DFT results

NbW₃Se₅Te₃ [P3m1]; HSE12s; density of states within about 0.4 eV of the Fermi level 0.226 states/eV per atom
NbW₅Mo₂ [I4/mmm], titanium substitutional on niobium, 1 of 4 replaced; DFT (PBEsol); density of states within about 0.4 eV of the Fermi level 0.447 states/eV per atom
La2RuSi [R3m]; SG4 (remark: doubtful: the average over energy may be far from the value at the Fermi level itself, and can even change the other way); density of states within about 0.4 eV of the Fermi level 1.095 states/eV per atom
B2 iron monoaluminide, platinum substitutional on iron, doped with 25% platinum; r2SCAN+rVV10 (remark: doubtful: the cells may be in different spin or electronic states, so their differences needn't come from the stated change); density of states within about 0.4 eV of the Fermi level 0.672 states/eV per atom; spin polarisation near the Fermi level -50.22 %; net spin moment of the cell 5.926 μB; largest spin moment on one atom 2.198 μB
SrCaIr₃Rh [R3m]; optB88-vdW; density of states within about 0.4 eV of the Fermi level 1.006 states/eV per atom
Ca₄RhAg₃ [R3̄m], neutral silver vacancy (next to 3 Ag, 8 Ca and 3 Rh), 32-atom supercell; hybrid DFT (HSE06); density of states within about 0.4 eV of the Fermi level 0.404 states/eV per atom
MgPtPdAu [Pmmm]; HISS; density of states within about 0.4 eV of the Fermi level 0.332 states/eV per atom
PtSeTe [C2/m]; DFT (LDA); density of states within about 0.4 eV of the Fermi level 0.356 states/eV per atom
HfZrMoZn [P4mm], neutral zinc vacancy, 32-atom supercell; hybrid DFT (HSE06); density of states within about 0.4 eV of the Fermi level 0.692 states/eV per atom
Zr₃Mn₈Al [P3m1]; DFT (r2SCAN); density of states within about 0.4 eV of the Fermi level 0.905 states/eV per atom; spin polarisation near the Fermi level 12.62 %; largest spin moment on one atom 2.348 μB
Mn₂PtGe [P4/mmm]; optPBE-vdW; density of states within about 0.4 eV of the Fermi level 0.849 states/eV per atom; spin polarisation near the Fermi level -32.80 %; largest spin moment on one atom 3.055 μB
Zr₂TiNbN₄ [P4mm], neutral nitrogen vacancy (next to 1 Ti and 5 Zr), 32-atom supercell; hybrid DFT (HSE06); density of states within about 0.4 eV of the Fermi level 0.327 states/eV per atom
Ta4AlC3 [P63/mmc], Ag substituting for Al, 25% Ag; DFT (PBEsol); density of states within about 0.4 eV of the Fermi level 0.314 states/eV per atom
CaF2-type cobalt disilicide, titanium substitutional on silicon, 1 of 16 replaced; hybrid DFT (HSE06); density of states within about 0.4 eV of the Fermi level 0.299 states/eV per atom
Sc2Ni4GaGe3 [P-4m2], Zn substituting for Ge (4-fold site), 1 in 12; DFT (LDA); density of states within about 0.4 eV of the Fermi level 0.660 states/eV per atom
MgPd₄Sb [C2/m], neutral antimony-on-palladium antisite defect (next to 3 Mg, 7 Pd and 2 Sb), 36-atom supercell; hybrid DFT (HSE06); density of states within about 0.4 eV of the Fermi level 0.291 states/eV per atom